When cubic MgLaAuAl (F4̄3m) is calculated with PET-OMat-S (machine-learned potential), the longitudinal sound speed in the polycrystalline material is 3.368 km/s, the vt (polycrystal) is 1.405 km/s and the θD^el is 166.1 K.

We ran MACE-MPA-0 (machine-learned potential) on a neutral vacancy on the Pt sublattice in cubic PtCuNi (F4̄3m) (supercell size: 24 atoms, reference: pure elements) and found that its defect formation enthalpy ΔHf is -0.15 eV.

We ran LDA on a free-standing 2D crystal of monoclinic ordered Sn₀.₂₅Ge₀.₇₅S₀.₃₇₅Se₀.₆₂₅ (Pm) (2 monolayers) (remark: doubtful) and found that its cleaving energy is 0.36 J/m².

When a sheet of HfPtS4 (P2/m) (2 layers) is calculated with PBE+D3(BJ) (remark: doubtful: the cells may differ in a second way, such as a distortion that only some of them made, so their differences needn't come from the stated change), the conduction band minimum below the vacuum level is 5.10 eV.

We ran r2SCAN on the (100) surface of D022 NbPd3 (I4/mmm) (3.9 Å film) (remark: doubtful: it includes the strain energy of another functional's geometry) and found that its surface energy per unit area is 2.13 J/m².

When a neutral Se interstitial in tetragonal Cu₂OSe (P4̄m2) (supercell of 32 atoms) is calculated with PBE+D3(BJ), the density of states within about 0.4 eV of the Fermi energy is 0.431 states/eV per atom.

When undoped Sb2S3 (stibnite, Pnma) is measured, the band gap is 1.72 eV. When Br substituting for S (3-fold site) in Sb2S3 (C2/m) (1 in 18) is calculated with r2SCAN+rVV10, the theoretical largest gap near EF is 0.387 eV and the theoretical occupied-unoccupied gap is 0.116 eV.

When the (110) surface of tetragonal Ti₂CN (P4/mmm) (6.4-Å-thick slab) is calculated with PBEsol, the surface energy per unit area is 1.65 J/m².